{"formula": "Ni diffusion in bulk hcp Ru", "xc": "DFT-r2SCAN", "remark": "this method missed its lab check", "energy difference between substitutional Ni and the most stable state of Ni there [eV]": 0.00, "energy of the Ni–vacancy pair on the Ru lattice sites above the Ni ground-state configuration there [eV]": 2.73}
{"formula": "Ni diffusion along the Σ3(112)[1-10] symmetric tilt GB in fcc Al", "xc": "RPBE", "remark": "the same calculation in r2SCAN missed its lab check", "energy difference between substitutional Ni and the most stable state of Ni there [eV]": 0.20, "energy of the Ni–vacancy pair on the Al lattice sites above the Ni ground-state configuration there [eV]": 0.47, "energy of interstitial or interstitialcy Ni above the most favourable Ni configuration there [eV]": 0.00}